Simulation summary

[a collision-limit estimate on r2SCAN-D4//PBE0-D3(BJ) with Lindemann falloff] the gas-phase reaction NbCl4 → NbCl3 + Cl (remark: not checked against measurements): log k upper limit (base 10, k in s⁻¹) at 300 °C and 100 Pa N2 = -21.0
[transition-state theory on CCSD(T)//PBE0-D3(BJ) with Lindemann falloff] gas-phase reaction Al(CH3CH(CH2)CH3)2Cp → Al(CH3CH(CH2)CH3)(CH3)Cp + CH3CHCH2 (remark: the same calculation in ωB97M-V missed its lab check on main-group rates; a bond opens before this saddle, over an unknown barrier): log k upper limit (base 10, k in s⁻¹) at 300 °C and 100 Pa N2 = -4.1
[a collision-limit estimate on r2SCAN-D4//PBE0-D3(BJ) with Lindemann falloff] the gas-phase reaction cyclo[CH(SiH3)CHCHCHCH] → cyclo[C(SiH3)CHCHCHCH] + H (remark: not checked against measurements): log k upper limit (base 10, k in s⁻¹) at 300 °C and 100 Pa N2 = -13.0
[a collision-limit estimate on ωB97M-V//PBE0-D3(BJ) with Lindemann falloff] the gas-phase reaction Ru(C6H6)(tmm) → Ru(C6H6) + tmm, tmm: trimethylenemethane (remark: not checked against measurements; unsure, as CCSD(T) disagrees; a species has a lower, rearranged form): log k upper limit (base 10, k in s⁻¹) at 300 °C and 100 Pa N2 = -22.2
[a collision-limit estimate on PBE0-D3(BJ) with Lindemann falloff] gas-phase reaction OCHNCO → HCO + NCO (remark: not checked against measurements): log k upper limit (base 10, k in s⁻¹) at 300 °C and 100 Pa N2 = -19.8
[a collision-limit estimate on r2SCAN-D4//PBE0-D3(BJ) with Lindemann falloff] gas-phase reaction Co(Me-amd)2 → Co(Me-amd) + Me-amd, Me-amd: N,N'-dimethylacetamidinate (remark: not checked against measurements; a ground state's spin is unsure): log k upper limit (base 10, k in s⁻¹) at 300 °C and 100 Pa N2 = -15.4
[a collision-limit estimate on PBE0-D3(BJ) with Lindemann falloff] gas-phase reaction Br2 → 2 Br (remark: not checked against measurements): log k upper limit (base 10, k in s⁻¹) at 300 °C and 100 Pa N2 = -10.3
[a collision-limit estimate on CCSD(T)//PBE0-D3(BJ) with Lindemann falloff] gas-phase reaction W(CH3)6 → W(CH3)5 + CH3 (remark: not checked against measurements): log k upper limit (base 10, k in s⁻¹) at 300 °C and 100 Pa N2 = 5.3
[a collision-limit estimate on ωB97M(2)//PBE0-D3(BJ) with Lindemann falloff] gas-phase reaction Al(CH3CH(CH2)CH3)2Br → Al(CH3CH(CH2)CH3)Br + CH3CH(CH2)CH3 (remark: not checked against measurements): log k upper limit (base 10, k in s⁻¹) at 300 °C and 100 Pa N2 = -9.7
[transition-state theory on PBE0-D3(BJ) with Lindemann falloff] gas-phase reaction Al(N(CH3)2)2(MeCp) → Al(cyclo[C(CH2)CHCHCHCH])(N(CH3)2) + HN(CH3)2 (remark: the same calculation in ωB97M-V missed its lab check on main-group rates; the saddle lies below the separated products): log k upper limit (base 10, k in s⁻¹) at 300 °C and 100 Pa N2 = -1.5
[a collision-limit estimate on ωB97M(2)//PBE0-D3(BJ) with Lindemann falloff] gas-phase reaction Rh(Me-amd)(CO)2 → Rh(CO)2 + Me-amd, Me-amd: N,N'-dimethylacetamidinate (remark: not checked against measurements; far from the other functionals): log k upper limit (base 10, k in s⁻¹) at 300 °C and 100 Pa N2 = -16.7
[a collision-limit estimate on ωB97M(2)//PBE0-D3(BJ) with Lindemann falloff] gas-phase reaction PhMe → cyclo[C(CH2)CHCHCHCHCH] + H (remark: not checked against measurements): log k upper limit (base 10, k in s⁻¹) at 300 °C and 100 Pa N2 = -18.5
[a collision-limit estimate on CCSD(T)//PBE0-D3(BJ) with Lindemann falloff] the gas-phase reaction CH3C(CH3)NC(CH3)O → CH3C(CH3)NCO + CH3 (remark: not checked against measurements): log k upper limit (base 10, k in s⁻¹) at 300 °C and 100 Pa N2 = -9.4
[a collision-limit estimate on PBE0-D3(BJ) with Lindemann falloff] the gas-phase reaction Si(CH3)3(OH) → Si(CH3)2(OH) + CH3 (remark: not checked against measurements): log k upper limit (base 10, k in s⁻¹) at 300 °C and 100 Pa N2 = -15.5
[a collision-limit estimate on CCSD(T)//PBE0-D3(BJ) with Lindemann falloff] the gas-phase reaction Al(C2H5)3 → Al(C2H5)2 + C2H5 (remark: not checked against measurements): log k upper limit (base 10, k in s⁻¹) at 300 °C and 100 Pa N2 = -9.3
[a collision-limit estimate on PBE0-D3(BJ) with Lindemann falloff] gas-phase reaction SiI2(CH3)2 → SiI2CH3 + CH3 (remark: not checked against measurements): log k upper limit (base 10, k in s⁻¹) at 300 °C and 100 Pa N2 = -13.5
[a collision-limit estimate on ωB97M(2)//PBE0-D3(BJ) with Lindemann falloff] gas-phase reaction ZnF2 → ZnF + F (remark: not checked against measurements): log k upper limit (base 10, k in s⁻¹) at 300 °C and 100 Pa N2 = -33.7
[a collision-limit estimate on ωB97M-V//PBE0-D3(BJ) with Lindemann falloff] gas-phase reaction CH3C(CH2)NCH2 → CH3CCH2 + CH2N (remark: not checked against measurements): log k upper limit (base 10, k in s⁻¹) at 300 °C and 100 Pa N2 = -13.0
[a collision-limit estimate on r2SCAN-D4//PBE0-D3(BJ) with Lindemann falloff] the gas-phase reaction Al(CH3)ClI → AlClI + CH3 (remark: not checked against measurements): log k upper limit (base 10, k in s⁻¹) at 300 °C and 100 Pa N2 = -11.5
[a collision-limit estimate on r2SCAN-D4//PBE0-D3(BJ) with Lindemann falloff] gas-phase reaction BHCl2 → BCl2 + H (remark: not checked against measurements): log k upper limit (base 10, k in s⁻¹) at 300 °C and 100 Pa N2 = -25.1
[a collision-limit estimate on r2SCAN-D4//PBE0-D3(BJ) with Lindemann falloff] the gas-phase reaction RuOF3 → RuF3 + O (remark: not checked against measurements): log k upper limit (base 10, k in s⁻¹) at 300 °C and 100 Pa N2 = -23.1
[a collision-limit estimate on ωB97M(2)//PBE0-D3(BJ) with Lindemann falloff] gas-phase reaction H2 → 2 H (remark: not checked against measurements): log k upper limit (base 10, k in s⁻¹) at 300 °C and 100 Pa N2 = -31.6
[transition-state theory on PBE0-D3(BJ) with Lindemann falloff] gas-phase reaction Ni(CH2CHCH2)2 → Ni + CH2CHCH2CH2CHCH2 (remark: the same calculation in ωB97M-V missed its lab check on main-group rates; the saddle lies below the separated products; a ground state's spin is unsure; the products need a change of spin): log k upper limit (base 10, k in s⁻¹) at 300 °C and 100 Pa N2 = -6.0
[a collision-limit estimate on r2SCAN-D4//PBE0-D3(BJ) with Lindemann falloff] gas-phase reaction PF3 → PF2 + F (remark: not checked against measurements): log k upper limit (base 10, k in s⁻¹) at 300 °C and 100 Pa N2 = -35.1
[a collision-limit estimate on CCSD(T)//PBE0-D3(BJ) with Lindemann falloff] the gas-phase reaction AlBr2I → AlBr2 + I (remark: not checked against measurements): log k upper limit (base 10, k in s⁻¹) at 300 °C and 100 Pa N2 = -16.6
[a collision-limit estimate on r2SCAN-D4//PBE0-D3(BJ) with Lindemann falloff] the gas-phase reaction Al(acac)(CH3)2 → Al(CH3)2 + acac, acac: acetylacetonate (remark: not checked against measurements): log k upper limit (base 10, k in s⁻¹) at 300 °C and 100 Pa N2 = -30.3
[a collision-limit estimate on ωB97M(2)//PBE0-D3(BJ) with Lindemann falloff] the gas-phase reaction Al(MeCp) → Al + MeCp (remark: not checked against measurements): log k upper limit (base 10, k in s⁻¹) at 300 °C and 100 Pa N2 = -18.4
[a collision-limit estimate on ωB97M-V//PBE0-D3(BJ) with Lindemann falloff] gas-phase reaction cyclo[C(CH3)CH2CH2CHCHCH] → cyclo[C(CH3)CH2CHCHCHCH] + H (remark: not checked against measurements): log k upper limit (base 10, k in s⁻¹) at 300 °C and 100 Pa N2 = -11.8
[a collision-limit estimate on ωB97M(2)//PBE0-D3(BJ) with Lindemann falloff] gas-phase reaction AlH(CH3)Br → Al(CH3)Br + H (remark: not checked against measurements): log k upper limit (base 10, k in s⁻¹) at 300 °C and 100 Pa N2 = -15.6
[a collision-limit estimate on ωB97M-V//PBE0-D3(BJ) with Lindemann falloff] gas-phase reaction ZrI3 → ZrI2 + I (remark: not checked against measurements; a ground state's spin is unsure): log k upper limit (base 10, k in s⁻¹) at 300 °C and 100 Pa N2 = -17.7
[a collision-limit estimate on CCSD(T)//PBE0-D3(BJ) with Lindemann falloff] the gas-phase reaction Al(CH3)2Cl → Al(CH3)2 + Cl (remark: not checked against measurements): log k upper limit (base 10, k in s⁻¹) at 300 °C and 100 Pa N2 = -30.2
[a collision-limit estimate on CCSD(T)//PBE0-D3(BJ) with Lindemann falloff] gas-phase reaction CH3C(O)CHCCH2 → CH2CCHCO + CH3 (remark: not checked against measurements): log k upper limit (base 10, k in s⁻¹) at 300 °C and 100 Pa N2 = -13.7